Computed values

Within a mean-field microkinetic model on optB88-vdW//rev-vdW-DF2 (worse than guessing on published processes), thermal ALD of Mo on Mo(110) from Mo((CH3)3CN)2(N(CH3)2)2, then NH3, then H2 (doses: 10 Pa for 2 s then 100 Pa for 10 s then 100 Pa for 10 s, with 5 s purges) (remark: this model missed its lab check; the model has no sink for the precursor's carbon, so any that stays limits growth; no growth of Mo, with solid C favoured; that may be false, as this functional puts deposition too far uphill) is found to have a net Mo loading per cycle at T = 100 °C of 0.00 atoms/nm² and a net Mo loading per cycle at T = 300 °C of 0.0072 atoms/nm².